Computed values

BaAuSi (#187) was studied in DFT-r2SCAN, where its density equals 7.37 g/cm3, its ΔE vs. competing phases equals 48 meV atom⁻¹, its cohesive energy Ec equals 4.04 eV per atom and its Fermi-level density of states equals 0.64 per eV per atom.
CsYCdSe3 (#63) was studied in DFT-r2SCAN, where its density equals 4.92 g/cm3, its ΔE vs. competing phases equals -8 meV atom⁻¹ and its cohesive energy Ec equals 3.86 eV per atom. In the lab, CsYCdSe3 (Cmcm) shows a density of 5.114 g/cm³ (orthorhombic, 153 K, calculated from X-ray cell).
Pt4ZnGaSi (P4/mmm) was studied in DFT-PBEsol, where its density equals 15.22 g/cm3 and its Fermi-level density of states equals 0.21 per eV per atom.
Within DFT-r2SCAN, Th2(CN2)N2 (#164) is found to have a density of 7.70 g/cm3 and a cohesive energy Ec of 6.99 eV per atom.
Mo2NiB2 (#71) was studied in DFT-r2SCAN, where its density equals 8.85 g/cm3, its ΔE vs. competing phases equals -24 meV atom⁻¹, its cohesive energy Ec equals 6.16 eV per atom and its Fermi-level density of states equals 0.35 per eV per atom. In the lab, it shows a density of 8.4 g/cm³.
KGaSn2O6 (#12) was studied in DFT-r2SCAN, where its density equals 5.23 g/cm3, its ΔE vs. competing phases equals 30 meV atom⁻¹ and its cohesive energy Ec equals 4.64 eV per atom.
BaGa6 (#65) was studied in DFT-r2SCAN, where its density equals 6.15 g/cm3, its ΔE vs. competing phases equals 82 meV atom⁻¹, its cohesive energy Ec equals 3.01 eV per atom and its Fermi-level density of states equals 0.38 per eV per atom.
Within DFT-r2SCAN, ScRh2In (#225) is found to have a density of 9.30 g/cm3, a ΔE vs. competing phases of -45 meV atom⁻¹, a cohesive energy Ec of 5.25 eV per atom and a Fermi-level density of states of 0.16 per eV per atom.
Within r2SCAN+rVV10, Tl3Ag2Te6 (#139) is found to have a density of 7.69 g/cm3, a cohesive energy Ec of 2.76 eV per atom and a Fermi-level density of states of 0.396 per eV per atom.
LaCuSn3 (#107) was studied in DFT-r2SCAN, where its density equals 7.37 g/cm3, its ΔE vs. competing phases equals 125 meV atom⁻¹, its cohesive energy Ec equals 3.88 eV per atom and its Fermi-level density of states equals 0.40 per eV per atom.
Within DFT-r2SCAN, Ru2Be (I4/mmm) is found to have a density of 10.09 g/cm3, a ΔE vs. competing phases of 45 meV atom⁻¹, a cohesive energy Ec of 5.66 eV per atom and a Fermi-level density of states of 0.80 per eV per atom.
Within DFT-r2SCAN, Mg2Pd5CdPb2 (#160) is found to have a density of 10.45 g/cm3, a ΔE vs. competing phases of 41 meV atom⁻¹, a cohesive energy Ec of 3.52 eV per atom and a Fermi-level density of states of 0.36 per eV per atom.
Within DFT-r2SCAN, Cu2Se (#96) is found to have a density of 6.98 g/cm3, a ΔE vs. competing phases of 64 meV atom⁻¹ and a cohesive energy Ec of 3.53 eV per atom. In experiments on Cu2Se (phase not stated), the density is 6.8 g/cm³ and the cohesive energy is 3.34 eV per atom (heats of formation).
Within r2SCAN+rVV10, LiCrSn2Se6 (#162) is found to have a density of 5.36 g/cm3, a ΔE vs. competing phases of 15 meV atom⁻¹ and a cohesive energy Ec of 3.56 eV per atom.
Within r2SCAN+rVV10, Hg2WO4 (#15) is found to have a density of 9.67 g/cm3, a ΔE vs. competing phases of -24 meV atom⁻¹ and a cohesive energy Ec of 4.55 eV per atom.
Within DFT-r2SCAN, KHoTi2O6 (#31) is found to have a density of 5.77 g/cm3 and a ΔE vs. competing phases of 51 meV atom⁻¹.
KBa4Zn2Al3Bi (P-6m2) was studied in DFT-r2SCAN, where its density equals 4.76 g/cm3, its ΔE vs. competing phases equals 39 meV atom⁻¹, its cohesive energy Ec equals 2.71 eV per atom and its Fermi-level density of states equals 0.14 per eV per atom.
LiMgCd (#107) was studied in DFT-r2SCAN, where its density equals 4.12 g/cm3, its ΔE vs. competing phases equals 29 meV atom⁻¹, its cohesive energy Ec equals 1.63 eV per atom and its Fermi-level density of states equals 0.29 per eV per atom.
BaSn2Te2S (Imm2) was studied in DFT-r2SCAN, where its density equals 5.51 g/cm3, its ΔE vs. competing phases equals 57 meV atom⁻¹ and its cohesive energy Ec equals 3.61 eV per atom.
Li2SrPb (#225) was studied in DFT-r2SCAN, where its density equals 5.39 g/cm3, its ΔE vs. competing phases equals 14 meV atom⁻¹, its cohesive energy Ec equals 2.45 eV per atom and its Fermi-level density of states equals 0.04 per eV per atom.
Within DFT-r2SCAN, MgCoGa (#129) is found to have a density of 5.38 g/cm3, a cohesive energy Ec of 3.20 eV per atom and a Fermi-level density of states of 0.321 per eV per atom.
InGa2AsP2 (#5) was studied in r2SCAN+rVV10, where its density equals 4.80 g/cm3, its ΔE vs. competing phases equals 39 meV atom⁻¹ and its cohesive energy Ec equals 3.57 eV per atom.
LaScSi (I4/mmm) was studied in DFT-r2SCAN, where its density equals 4.56 g/cm3, its ΔE vs. competing phases equals -27 meV atom⁻¹, its cohesive energy Ec equals 4.91 eV per atom and its Fermi-level density of states equals 0.55 per eV per atom.
AcPtSb (#216) was studied in DFT-r2SCAN, where its density equals 10.38 g/cm3, its ΔE vs. competing phases equals 152 meV atom⁻¹, its cohesive energy Ec equals 5.09 eV per atom and its Fermi-level density of states equals 0.00 per eV per atom.
SrZn2Si2 (#139) was studied in DFT-r2SCAN, where its density equals 4.80 g/cm3, its ΔE vs. competing phases equals -15 meV atom⁻¹, its cohesive energy Ec equals 3.18 eV per atom and its Fermi-level density of states equals 0.16 per eV per atom.
Within r2SCAN+rVV10, CdPbBi2 (#166) is found to have a density of 9.99 g/cm3, a ΔE vs. competing phases of 84 meV atom⁻¹, a cohesive energy Ec of 2.30 eV per atom and a Fermi-level density of states of 0.56 per eV per atom.
Ge9N8Se2S4 (Pma2) was studied in DFT-r2SCAN, where its density equals 4.30 g/cm3, its ΔE vs. competing phases equals 44 meV atom⁻¹ and its cohesive energy Ec equals 4.12 eV per atom.
Y3Ge5 (#43) was studied in DFT-r2SCAN, where its density equals 6.08 g/cm3, its ΔE vs. competing phases equals -15 meV atom⁻¹, its cohesive energy Ec equals 4.74 eV per atom and its Fermi-level density of states equals 0.35 per eV per atom.
Within r2SCAN+rVV10, Rh3Ga5 (#2) is found to have a density of 9.22 g/cm3, a ΔE vs. competing phases of -13 meV atom⁻¹, a cohesive energy Ec of 4.72 eV per atom and a Fermi-level density of states of 0.24 per eV per atom.
Within DFT-PBE, Li2PdSe2 (#71) is found to have a density of 4.28 g/cm3, a ΔE vs. competing phases of 93 meV atom⁻¹ and a cohesive energy Ec of 3.24 eV per atom.
Zn4GaPS4 (#82) was studied in DFT-r2SCAN, where its density equals 4.09 g/cm3, its ΔE vs. competing phases equals 87 meV atom⁻¹ and its cohesive energy Ec equals 3.20 eV per atom.
Within DFT-r2SCAN, Zn2H2(BF4)F (#8) is found to have a density of 3.29 g/cm3, a ΔE vs. competing phases of 40 meV atom⁻¹ and a cohesive energy Ec of 3.78 eV per atom.